crystal, space group, system, functional, remark, formation energy with Fermi level in mid gap [eV]
Ba2BiSbO6, R-3, "Bi on Ba's site, in the growth that favours it most", r2SCAN with HSE06 band edges, further charges may be stable, 1.01
orthorhombic lithium triniobate, "Cmcm, orthorhombic", "W-for-Nb substitution, Wyckoff position 8f (0, 0.13, 0.56), at the chemical potential limit most favorable to the defect", r2SCAN with HSE06 band edges, further charges may be stable, -1.23
orthorhombic Ba2OSe, "Pmn21, orthorhombic", "O on the Se site, defect formation energy minimized over growth conditions", r2SCAN+rVV10 with HSE06 band edges, -, 0.39
C12H16CaK2N12O16, C2/m, "H vacancy, site 8j at 0.18 0.31 0.17, in equilibrium with the phases into which the crystal would decompose", r2SCAN+rVV10 with HSE06 band edges, -, 1.48
cubic calcium nitride fluoride, "Fd-3m, cubic", "F interstitial, defect formation energy minimized over growth conditions", r2SCAN with HSE06 band edges, -, -0.21
orthorhombic BaGaF5, "P212121, orthorhombic", "O-for-F substitution, 4a (0.02, 0.86, 0.0), allowed μi giving the lowest defect ΔHf", r2SCAN with HSE06 band edges, -, 1.20
orthorhombic dizinc stannate, "Cmmm, orthorhombic", "Al-for-Zn substitution, defect formation energy minimized over growth conditions", r2SCAN with HSE06 band edges, further charges may be stable, -0.77
orthorhombic Cd2ZnO3, "Imm2, orthorhombic", "Zn interstitial, defect formation energy minimized over growth conditions", r2SCAN with HSE06 band edges, further charges may be stable, -0.85
Zn2VN3, Cmc21, "Mo on V's site, in equilibrium with the phases into which the crystal would decompose", r2SCAN with HSE06 band edges, further charges may be stable, -0.11
orthorhombic Ba2Nb2O7, "Cmc21, orthorhombic", "La-for-Ba substitution, 4a (0, 0.2, 0.43), allowed μi giving the lowest defect ΔHf", r2SCAN with HSE06 band edges, further charges may be stable, -1.52
monoclinic La4N2Se3, "C2/c, monoclinic", "F-for-Se substitution, site 4e, (x, y, z) = (0, 0.4, 0.25), μ limit with the lowest defect E_form", r2SCAN+rVV10 with HSE06 band edges, further charges may be stable, -0.37
monoclinic Ba2Sc2(B2O5)(BO3)2, "C2/c, monoclinic", "Zr-for-Sc substitution, 4c site (0.25, 0.25, 0), most favorable growth conditions for this defect", r2SCAN with HSE06 band edges, further charges may be stable, -0.44
high-temperature barium metagermanate, -, "Ba interstitial, defect formation energy minimized over growth conditions", r2SCAN with HSE06 band edges, further charges may be stable, 1.81
delta-BiBO, -, "Pb-for-Bi substitution, defect formation energy minimized over growth conditions", r2SCAN with HSE06 band edges, -, -0.09
orthorhombic CaZnO2, "Pna21, orthorhombic", "Zn interstitial, defect formation energy minimized over growth conditions", r2SCAN with HSE06 band edges, -, 0.74
monoclinic Al2Ge2O7, "C2/c, monoclinic", "Sb-for-Ge substitution, defect formation energy minimized over growth conditions", r2SCAN with HSE06 band edges, -, 1.35